Calculated properties

Crystal & Space group & Theory & max. abs. magnetic moment per Ni atom (within atomic spheres) [μB] \\
\hline
HgNiF2 & Fdd2 & HSE06 hybrid DFT & 1.70 \\